{"compound": "gas-phase reaction Cd(NEt2)2 → CdH(NEt2) + EtN=CHMe", "method": "PBE0-D3(BJ)", "absolute wavenumber of the transition state's imaginary normal mode [cm⁻¹]": 842, "breaking C-H bond length in the transition state [angstrom]": 1.530, "breaking Cd-N bond length in the transition state [angstrom]": 2.292, "internuclear distance of the partially formed Cd-H bond in the activated complex [angstrom]": 1.875}
{"compound": "the gas-phase reaction AsH2(OiPr) → AsH2(OH) + propene", "method": "PBE0-D3(BJ)", "absolute wavenumber of the transition state's imaginary normal mode [cm⁻¹]": 1664, "breaking C-H bond length in the transition state [angstrom]": 1.337, "breaking O-C bond length in the transition state [angstrom]": 2.005, "internuclear distance of the partially formed O-H bond in the activated complex [angstrom]": 1.296}
{"compound": "the gas-phase reaction Ir(EtCp)(cod) + NH3 → Ir(NH2)(cod) + EtCpH", "system": "cod: 1,5-cyclooctadiene", "method": "ωB97M-V", "absolute wavenumber of the transition state's imaginary normal mode [cm⁻¹]": 852, "breaking N-H bond length in the transition state [angstrom]": 1.511, "breaking Ir-C bond length in the transition state [angstrom]": 3.215, "internuclear distance of the partially formed C-H bond in the activated complex [angstrom]": 1.240, "internuclear distance of the partially formed Ir-N bond in the activated complex [angstrom]": 2.059}
{"compound": "gas-phase reaction GeMe3(OiPr) → GeMe3(OH) + propene", "method": "PBE0-D3(BJ)", "absolute wavenumber of the transition state's imaginary normal mode [cm⁻¹]": 1909, "breaking C-H bond length in the transition state [angstrom]": 1.411, "breaking O-C bond length in the transition state [angstrom]": 1.869, "internuclear distance of the partially formed O-H bond in the activated complex [angstrom]": 1.236}
{"compound": "gas-phase reaction BMe2(tBu) → BHMe2 + Me2C=CH2", "method": "PBE0-D3(BJ)", "absolute wavenumber of the transition state's imaginary normal mode [cm⁻¹]": 396, "breaking C-H bond length in the transition state [angstrom]": 1.747, "breaking B-C bond length in the transition state [angstrom]": 1.867, "internuclear distance of the partially formed B-H bond in the activated complex [angstrom]": 1.241}
{"compound": "the gas-phase reaction Nb(OMe)5 → NbH(OMe)4 + HCHO", "method": "PBE0-D3(BJ)", "absolute wavenumber of the transition state's imaginary normal mode [cm⁻¹]": 249, "breaking C-H bond length in the transition state [angstrom]": 2.360, "breaking Nb-O bond length in the transition state [angstrom]": 2.590, "internuclear distance of the partially formed Nb-H bond in the activated complex [angstrom]": 1.817}
{"compound": "the gas-phase reaction Al(CH3)BrCl → AlBr + CH3Cl", "method": "PBE0-D3(BJ)", "modulus of the imaginary harmonic frequency of the transition structure [cm⁻¹]": 766, "Al-Cl bond length in the transition state (breaking bond) [angstrom]": 2.302, "Al-C bond length in the transition state (breaking bond) [angstrom]": 2.713, "carbon-chlorine distance in the activated complex (bond being formed) [angstrom]": 2.255}
{"compound": "gas-phase reaction Ti(MeCp)(OiPr)3 → Ti(MeCp)(OH)(OiPr)2 + propene", "method": "PBE0-D3(BJ)", "absolute wavenumber of the transition state's imaginary normal mode [cm⁻¹]": 1523, "breaking C-H bond length in the transition state [angstrom]": 1.272, "breaking O-C bond length in the transition state [angstrom]": 2.136, "internuclear distance of the partially formed O-H bond in the activated complex [angstrom]": 1.401}
{"compound": "gas-phase reaction Ca(Me-amd)2 + H2O → Ca(OH)(Me-amd) + HMe-amd", "system": "Me-amd: N,N'-dimethylacetamidinato", "method": "PBE0-D3(BJ)", "absolute wavenumber of the transition state's imaginary normal mode [cm⁻¹]": 491, "breaking O-H bond length in the transition state [angstrom]": 1.155, "breaking Ca-N bond length in the transition state [angstrom]": 2.762, "internuclear distance of the partially formed N-H bond in the activated complex [angstrom]": 1.339, "internuclear distance of the partially formed Ca-O bond in the activated complex [angstrom]": 2.252}
{"compound": "gas-phase reaction Hf(iPr)4 → HfH(iPr)3 + propene", "method": "PBE0-D3(BJ)", "absolute wavenumber of the transition state's imaginary normal mode [cm⁻¹]": 96, "breaking C-H bond length in the transition state [angstrom]": 2.002, "breaking Hf-C bond length in the transition state [angstrom]": 2.577, "internuclear distance of the partially formed Hf-H bond in the activated complex [angstrom]": 1.871}
{"compound": "gas-phase reaction SbH3 + NH3 → SbH2(NH2) + H2", "method": "PBE0-D3(BJ)", "absolute wavenumber of the transition state's imaginary normal mode [cm⁻¹]": 1402, "breaking N-H bond length in the transition state [angstrom]": 1.209, "breaking Sb-H bond length in the transition state [angstrom]": 2.261, "d‡(H···H), forming bond [angstrom]": 1.140, "internuclear distance of the partially formed Sb-N bond in the activated complex [angstrom]": 2.176}
{"compound": "gas-phase reaction Ti(C5Me5)(OtBu)3 → Ti(C5Me5)(OH)(OtBu)2 + Me2C=CH2", "method": "PBE0-D3(BJ)", "absolute wavenumber of the transition state's imaginary normal mode [cm⁻¹]": 992, "breaking C-H bond length in the transition state [angstrom]": 1.195, "breaking O-C bond length in the transition state [angstrom]": 2.328, "internuclear distance of the partially formed O-H bond in the activated complex [angstrom]": 1.542}
{"compound": "gas-phase reaction Hf(NMe2)3(StBu) → Hf(NMe2)3(SH) + Me2C=CH2", "method": "PBE0-D3(BJ)", "absolute wavenumber of the transition state's imaginary normal mode [cm⁻¹]": 955, "breaking C-H bond length in the transition state [angstrom]": 1.193, "breaking S-C bond length in the transition state [angstrom]": 2.918, "internuclear distance of the partially formed S-H bond in the activated complex [angstrom]": 1.986}
{"compound": "gas-phase reaction SiH3Ph → SiH2 + C6H6", "method": "PBE0-D3(BJ)", "absolute wavenumber of the transition state's imaginary normal mode [cm⁻¹]": 1028, "breaking Si-H bond length in the transition state [angstrom]": 1.556, "breaking Si-C bond length in the transition state [angstrom]": 2.125, "internuclear distance of the partially formed C-H bond in the activated complex [angstrom]": 1.386}
{"compound": "the gas-phase reaction WO2Cl2 + HF → WO2FCl + HCl", "method": "PBE0-D3(BJ)", "absolute wavenumber of the transition state's imaginary normal mode [cm⁻¹]": 496, "breaking F-H bond length in the transition state [angstrom]": 1.243, "breaking W-Cl bond length in the transition state [angstrom]": 2.611, "internuclear distance of the partially formed Cl-H bond in the activated complex [angstrom]": 1.462, "internuclear distance of the partially formed W-F bond in the activated complex [angstrom]": 2.032}
{"compound": "the gas-phase reaction Al(CH3CH(CH2)CH3)2I → AlH(CH3CH(CH2)CH3)I + CH3C(CH2)CH3", "method": "PBE0-D3(BJ)", "modulus of the imaginary harmonic frequency of the transition structure [cm⁻¹]": 628, "C-H bond length in the transition state (breaking bond) [angstrom]": 1.737, "Al-C bond length in the transition state (breaking bond) [angstrom]": 2.079, "aluminum-hydrogen distance in the activated complex (bond being formed) [angstrom]": 1.658}